Q: What does r2SCAN+rVV10 give for the reaction Ge-Se + CH3OH → Ge-OCH3 + H-Se of one molecule with one Ge-Se bond in a-GeSe (at one 2.36 Å bond picked for a low transition state, with the attacked Ge bonded to 4 Se, and the leaving Se to 2 Ge at an angle of 97° to the bond, in the product) (remark: a learned potential made the glass)?
A: The leaving-group distance d(Ge–Se_lg) at the attacked Ge is 3.65 Å, the r(Ge_attacked–O_molecule) is 1.79 Å, the distance d(O–H) between the molecule's O and the H being transferred is 4.10 Å and the leaving Se–transferred H separation is 1.49 Å.